When the aqueous cleavage of the Si-O bond of Si(OSiH3)2(CH3)-OSiH3 (a cluster model of a low-k organosilicate) by H2F3⁻ (3 further explicit waters, etchant at 1 mol/L, associative path) is calculated with LC-ωPBE-D3(BJ)/SMD//B3LYP-D4 (remark: this method missed its lab check), the Gibbs energy barrier at 25 °C (largest rise from the reactants or any minimum reached first) is 78.1 kJ/mol and the log10 of the Eyring rate per bond in s⁻¹ (25 °C, 1 mol/L of etchant) is -0.9.

We ran RPBE on Sc substituting for Al at the metastable form of the coincidence interface of Al3Sc(111) with N-terminated wurtzite AlN(000-1) (antisite areal density 1/1.16 nm⁻², 4:13 coincidence-site supercell, twisted by 13.9°, with 3.2% and 3.2% strain on AlN) (remark: the same calculation in r2SCAN missed its lab check; an idealized interface, with no sites tried inside the AlN; the clean interface may be only metastable; the fracture surfaces are metastable; a lower, rearranged form isn't counted; the conductor would break within itself first; includes a transfer of charge that parted faces wouldn't have) and found that its Rice-Wang change in the work of separation per antisite atom (negative if embrittling) (antisite atom on the AlN fracture surface) is -2.75 eV.

We ran LC-ωPBE-D3(BJ)/SMD//B3LYP-D4 on Ge-Si bond breaking by OH⁻(aq) in SiGe modeled as a GeH2(OH)-SiH3 cluster (plus 3 explicit H2O, etchant conc. 1 M, proceeding associatively) (remark: this method missed its lab check) and found that its Gibbs energy of the product complex relative to the separated reactants (25 °C) is 3.4 kJ/mol.

When anatase TiO2 with 3 Ga for Ti and 1 interstitial Ga in 12 formula units (lowest arrangement found, stress-free) is calculated with r2SCAN+rVV10 (remark: this method missed its lab check; the rutile cell can't hold a distortion that may lower it; these methods wrongly put other TiO2 phases below rutile), the energy relative to the rutile phase is 12.1 meV per formula unit.

We ran r²SCAN on the recoil ejection of TiO from the surface of initially bare TiN(100), then modified (N replaced by O: 1.4 per nm²) (kick along the outward normal to the group TiO as a whole with ligands that it shared with its neighbours, which has 4 Ti-N and 4 O-Ti bonds to the surface and whose Ti lies 0.20 Å below the highest atom, 0.71 nm² cell at 0 K) and found that its mean length of its Ti-N bonds to the surface (before the kick) is 2.06 Å, its mean length of its O-Ti bonds to the surface (before the kick) is 2.21 Å, its Ti-O bond length within the group (before the kick) is 2.22 Å, its total Bader charge of the group (before the kick) is 0.34 e, its Bader charge of the kicked Ti (before the kick) is 1.76 e and its mean Bader charge of the N bonded to it (before the kick) is -1.75 e.

We ran transition-state theory on HSE06-D3(BJ)//r2SCAN+rVV10 on TiCl4 adsorbed on a full inhibitor layer of acetic acid (bound by AcOH + OH* → C2H3O2* + H2O; 4.1 per nm²), less one molecule per cell, on a-TiO2 slab with 4.1 surface OH per nm² (10 Pa gas pressure, 1.46 nm² cell) (remark: not checked against measurements; one patch of a glass that a learned potential made; with estimated vibrations) and found that its log10 of the equilibrium fractional coverage by the intact molecule, ignoring reactions (250 °C) is -4.0.

When an O atom (in C2H4O; bonded to C, and to Si of the surface) of reacted MeCHO (inserted into a surface Si-O bond) on amorphous SiO2 with 4.1 F per nm² (coverage 0.69 per nm²) is calculated with r2SCAN on r2SCAN+rVV10 geometries (remark: one small patch, and a learned potential made the glass; the surface is metastable, as it has a lower form; other products may be lower), the Bader charge of O (ground state) is -1.41 e, the Bader charge of O (with the core hole, counting its charge) is -0.79 e and the adsorbate's gain of Bader electrons with the core hole (which overstates the charge transfer) is 0.26.

We ran r2SCAN + Landauer transport on Sn substituting for Al at the Σ5 (310)[001] symmetric tilt grain boundary in CsCl-type RuAl (3.55 solute atoms per nm²) (remark: this method missed its lab check on pure metals' clean boundaries; may not be converged) and found that its specific resistance added to the clean boundary's is 0.060 fΩ m², its specific resistance is 2.45 fΩ m², its mean electron reflection probability is 76.2 % and its Landauer conductance per area is 0.3108 ×10¹⁵ S/m².

When the reaction Ga(CH3)3(g) → Ga(CH3)2* + CH3* (dissociative adsorption; Ga(CH3)2 goes to the As atom and CH3 to the In atom) at two bonded surface atoms (bare In and bare As) on adsorbate-free InAs(110) (A = 1.57 nm² per surface cell) is calculated with transition-state theory on RPBE//r2SCAN+rVV10 (remark: r2SCAN+rVV10 missed its lab check on barriers), the log10 of the rate of crossing the barrier in s⁻¹ (from the gas at 1 Torr, per free site, 400 °C) is -4.7, the log10 of the rate of crossing the barrier in s⁻¹ (from the gas at 1 Torr, per free site, 550 °C) is -3.8 and the log10 of the rate of crossing the barrier in s⁻¹ (from the gas at 1 Torr, per free site, 700 °C) is -3.2.

We ran ωB97M-V/C-PCM//B3LYP-D4 on acid attack by aqueous H3O⁺ on the silicon nitride model cluster Si(NH2)F2-NH2 with hydrolysis of its Si–N bond (plus 3 explicit H2O, etchant conc. 1 M, proceeding associatively) (remark: this method missed its lab check; in ωB97M-V/SMD it lies below a neighboring minimum, so is no barrier from that side) and found that its Gibbs energy of the third transition state relative to the separated reactants (H transfer, 25 °C) is -28.7 kJ/mol.

We ran transition-state theory on r2SCAN+rVV10 on the reaction As (second layer) + Ge (top layer) → As (top layer) + Ge (second layer) (direct exchange between the top two layers; the two bonded atoms swap places directly, with no adatom or vacancy to help) on adsorbate-free Ge-terminated Si(001) surface with 2×1 periodicity (A = 2.36 nm² per surface cell) (remark: not checked against measurements; its electronic state is in doubt) and found that its log10 of the rate constant of crossing the barrier in s⁻¹ (400 °C) is 2.1, its log10 of the rate constant of crossing the barrier in s⁻¹ (600 °C) is 4.6, its log10 of the rate constant of crossing the barrier in s⁻¹ (800 °C) is 6.3 and its log10 of the rate constant of crossing the barrier in s⁻¹ (1000 °C) is 7.4.

When an In atom (neighbours O at 2.06, 2.10, 2.10, 2.14, 2.20 and 2.56 Å; nearest metal Ga at 3.10 Å; 2.64 Å from the defect) at interstitial H (charge +1; as a hydroxyl; nearest metals In at 2.6 Å, In at 2.6 Å, Ga at 2.8 Å, Zn at 3.1 Å and In at 3.1 Å) in underdense amorphous InGaZnO4 of density 5.53 g/cm³ is calculated with HSE06 ΔSCF on r2SCAN geometries (remark: not checked against measurements; a learned potential made the glass; includes a lasting rearrangement of the glass; without the cell's charged background, about 0.2 eV higher per unit of positive charge), the core-level In 3d binding-energy shift (relative to its element's mean in the defect-free film) is -0.30 eV.

When shear displacement of 1/3[-1-123] across the (11-22) slip plane in Zn (P63/mmc, No. 194) is calculated with LDA on r2SCAN geometries (remark: not checked against measurements), the unstable stacking fault energy (relaxed only along the normal) is 679 mJ/m².

When an In atom (bonded to 5 O; 2.55 Å from the defect) at interstitial H (charge -1; as a hydroxyl; nearest metals In at 2.4 Å, In at 2.4 Å, In at 2.5 Å, In at 2.9 Å and Ga at 3.0 Å) in amorphous 4:1:1 indium-gallium-zinc oxide is calculated with HSE06 on r2SCAN geometries (remark: such values missed their lab check, which had only other elements; a learned potential made the glass; metals trap two of the electrons, and in HSE06 such forms are almost never as stable as charge +1; includes a lasting rearrangement of the glass), the quadrupole coupling C_Q of ¹¹⁵In is 315 MHz.

We ran ωB97M-V/SMD//B3LYP-D4 on the first intermediate in the aqueous cleavage of the Si-Si bond of SiH2(OH)-Si(GeH3)3 (a cluster model of SiGe) by HF (3 further explicit waters, etchant at 1 mol/L, associative path; at this point: adduct) and found that its Si-Si Wiberg bond order (bond to the leaving group) is 0.89, its intrinsic atomic orbital charge on the central Si is 1.00 e, its intrinsic atomic orbital charge on the leaving Si is -0.10 e and its Si-F Wiberg bond order (new bond) is 0.36.

When AlMe2Cl adsorbed on AlN(10-10), with one OH on each top Al and one H on each top N (undissociated, 1.08 molecules/nm²) is calculated with rev-vdW-DF2//r2SCAN+rVV10 (remark: not checked against measurements; the surface is metastable, as it has a lower form), the adsorption energy (against half a free [AlMe2Cl]2 molecule) is -0.93 eV.

We ran PBEsol ΔSCF on r2SCAN+rVV10 geometries on a C atom (in C6H16HfN2; bonded to 3 H and C; one of 2 alike) of the adsorbed product of the step O-H* + O-Hf(NEtMe)3* → (O)2Hf(NEtMe)2* + HNEtMe (earlier: Hf(NEtMe)4 binds at O-H and loses NEtMe as HNEtMe) on hydroxylated α-Al2O3(0001) surface with 15.3 bridging OH groups per nm² (θ = 0.73 nm⁻²) (remark: its lab check passed, but had no case like this; the product may have lower forms) and found that its core-level C 1s binding energy (from the vacuum level of the adsorbate-free surface, calibrated to one measured line) is 288.89 eV.

When the gas-phase dissociative ionization e⁻ + CFClBr2 → CFClBr + Br⁺ + 2 e⁻ is calculated with ωB97M-V//ωB97X-D3(BJ), the thermochemical threshold energy at 0 K is 14.19 eV.

We ran HSE06 on r2SCAN geometries on an O atom (bonded to 1 In and 2 Ga; 1.95 Å from the defect) at interstitial H (charge +1; as a hydroxyl; nearest metals Ga at 2.4 Å, In at 2.7 Å, Ga at 3.0 Å, Ga at 3.0 Å and In at 3.1 Å) in amorphous indium-gallium oxide (1:1 In:Ga) (remark: such values missed their lab check; a learned potential made the glass) and found that its quadrupole coupling C_Q of ¹⁷O is 4.78 MHz.

When the surface reaction MoOI3_ads → MoI3_ads + O_ads on single-crystal Mo(110) is calculated with rev-vdW-DF2 (remark: further bonds break past the saddle), the Mo-O distance in the transition state (breaking bond) is 2.69 Å, the magnitude of the transition state's imaginary frequency (rigid slab) is 20 cm-1, the net Bader charge on the adsorbate in the transition state is -1.97 e and the zero-point correction to the forward barrier is -0.01 eV.

We ran r²SCAN on Ta (Im-3m, No. 229) (stretched along [111], otherwise unconstrained) (remark: the structure may change to another form before the highest stress) and found that its stiffness of the softest long-wavelength acoustic wave (at 20% tensile strain) is 22.1 GPa.

When the gas-phase oxidative addition Rh(C2H4)(acac) + HCl → RhH(C2H4)(acac)Cl (acac: acetylacetonate) is calculated with collision theory for hard spheres 5 Å across (remark: not checked against measurements; no saddle was found, and the real rate may be far lower; may be far slower at low pressure), the log10 of an upper bound on the rate constant in cm³ molecule⁻¹ s⁻¹ (100 °C, high-pressure limit) is -9.4, the log10 of an upper bound on the rate constant in cm³ molecule⁻¹ s⁻¹ (200 °C, high-pressure limit) is -9.4, the log10 of an upper bound on the rate constant in cm³ molecule⁻¹ s⁻¹ (300 °C, high-pressure limit) is -9.3 and the log10 of an upper bound on the rate constant in cm³ molecule⁻¹ s⁻¹ (400 °C, high-pressure limit) is -9.3.

We ran B2GP-PLYP-D3(BJ)//ωB97X-D3(BJ) on ion-pair production in the gas phase (e + WF2Cl4 → WFCl4⁺ + F⁻ + e) (remark: not checked against measurements) and found that its thermochemical threshold energy at 0 K is 9.11 eV.

We ran r²SCAN on a native Ge interstitial (Ge_i) in zinc blende Si0.5Ge0.5 (F-43m, No. 216) (ordered alloy, ground-state structure in each charge state) (remark: not checked against measurements) and found that its isotropic principal value of the elastic dipole (positive if it expands the crystal) (charge +2, Fermi level at the valence band top) is 10.6 eV.

When a Si atom (in SiH3; bonded to 3 H, and to O of the surface) of reacted Si2H6 (split into SiH3 (on Si) and H4OSi (with OH from the slab, with no bond to the surface)) on Si(100)-(2×1) slab with one OH at the same end of every dimer in a row and one H at the opposite end (θ = 0.85 nm⁻²) is calculated with r2SCAN ΔSCF on r2SCAN+rVV10 geometries (remark: its lab check passed, but had no case like this; other products may be lower), the core-level Si 2p3/2 binding energy (from the vacuum level of the adsorbate-free surface, calibrated to one measured line) is 105.80 eV, the core-level Si 2p3/2 binding-energy shift (relative to the substrate's own line) is 2.23 eV, the initial-state part of the Si 2p3/2 shift (relative to the substrate's own line) is 0.03 eV and the final-state (screening) part of the Si 2p3/2 shift (relative to the substrate's own line) is 2.20 eV.

We ran r2SCAN with semicore states on the 18 Ga atoms in amorphous indium-gallium oxide (3:1 In:Ga) (quenched sample no. 3, free of defects) (remark: such values missed their lab check; a learned potential made the glass) and found that its mean size of the quadrupole coupling C_Q of ⁷¹Ga (over all) is 18.4 MHz, its mean size of the quadrupole coupling C_Q of ⁷¹Ga (over the 15 bonded to 4 O) is 19.2 MHz and its mean size of the quadrupole coupling C_Q of ⁷¹Ga (over the 3 bonded to 5 O) is 14.8 MHz.

We ran r²SCAN on an O atom (bonded to 2 In, 1 Ga and 1 Zn; 3.49 Å from the defect) at an O vacancy (charge +2; the missing O was bonded to 2 Ga and 1 Zn; nearest metals Zn at 2.0 Å, Ga at 2.2 Å, Ga at 2.3 Å, Ga at 2.5 Å and Ga at 3.3 Å) in amorphous 2:1:1 indium-gallium-zinc oxide (remark: not checked against measurements; a learned potential made the glass; without the cell's charged background, about 0.2 eV higher per unit of positive charge; with the core hole its sign may differ) and found that its initial-state O 1s binding-energy shift (relative to its element's mean in the defect-free film) is 0.35 eV and its initial-state O 1s binding-energy shift (relative to the same atom without the defect) is 0.23 eV.

When the reaction MoO2Cl* + H2 → MoHOCl(OH)* on hydroxylated monoclinic ZrO2(-111), with 4.5 bridging OH per nm², carrying the product of O-H* + MoO2Cl2 → O-MoO2Cl* + HCl (10 Pa gas pressure, 1.33 nm² cell) is calculated with transition-state theory on optB88-vdW//r2SCAN+rVV10 (remark: not checked against measurements; the precursor's own reaction is doubtful; with estimated vibrations), the log10 of the rate constant of the reaction from the adsorbed state in s⁻¹ (250 °C) is -5.3.

We ran harmonic transition-state theory on r2SCAN+rVV10//rev-vdW-DF2 on the reaction AlF2* → AlF* + F* on Rh(211) (remark: the same calculation in rev-vdW-DF2 missed its lab check on barriers; the slab's lower magnetic state isn't used) and found that its log10 of the forward rate constant in s⁻¹ (200 °C) is 4.5, its log10 of the forward rate constant in s⁻¹ (300 °C) is 5.9, its log10 of the forward rate constant in s⁻¹ (400 °C) is 6.9 and its log10 of the backward rate constant in s⁻¹ (300 °C, per site at unit coverages) is 8.4.

When Pt5TlP (P4/mmm) (r2SCAN structure) is calculated with LAK, the ballistic conductance per area (across the (001) plane) is 0.301 ×10¹⁵ S/m², the ballistic conductance per area (across the (100) plane) is 0.237 ×10¹⁵ S/m², the ballistic conductance per area (across the (110) plane) is 0.259 ×10¹⁵ S/m², the ballistic conductance per area (across the (101) plane) is 0.282 ×10¹⁵ S/m² and the ballistic conductance per area (across the (111) plane) is 0.281 ×10¹⁵ S/m².

We ran r2SCAN+rVV10 on adsorption structure of H2S on bare, non-hydroxylated m-HfO2(001) (undissociated, 0.95 molecules/nm²) (remark: the surface is metastable, as it has a lower form; at best metastable, as a reacted form is lower in r2SCAN+rVV10) and found that its shortest bond from adsorbate S to surface Hf is 2.75 Å, its shortest hydrogen bond (S-H···O, from the adsorbate's H to the acceptor) is 1.89 Å and its largest change in S-H bond length on adsorption is 0.034 Å.

We ran r²SCAN on SiGe:C (F-43m, [C] = 1.5×10²¹ cm⁻³, 6.25% of the Ge sublattice) (ordered alloy, periodically repeated neutral dopants, lattice constants fixed at the undoped r2SCAN values, no SOC) (remark: not checked against measurements) and found that its number of free carriers per dopant in the host's bands is 0.00.